First-principles data

| compound | symmetry | functional | energy of formation [eV/atom] |
|---|---|---|---|
| Sr3Zn2As2S2 | C2/c | r2SCAN+rVV10 | -1.42 |
| Na4IrPt6Ga6 | Im-3m | r2SCAN meta-GGA | -0.53 |
| BaCu3O4 | Cmmm | r2SCAN+U+rVV10 | -1.34 |
| Y2Nb3Ge4 | Pnma | r2SCAN meta-GGA | -0.82 |
| NiSiTeO6 | P312 | HSE06 hybrid DFT | -1.66 |
| CaFe2P2 | I4/mmm | GGA-PBEsol | -0.95 |
| YBiTe | P4/nmm | r2SCAN meta-GGA | -1.18 |
| Sc5N7 | P4/mmm | r2SCAN+rVV10 | -1.78 |
| Fe3InN | Pm-3m | r2SCAN meta-GGA | 0.01 |
| BiMg3I3 | I4_132 | r2SCAN+rVV10 | -0.77 |
| LaNiGe3 | I4mm | r2SCAN meta-GGA | -0.64 |
| CaLuCuS3 | Pnma | r2SCAN meta-GGA | -1.87 |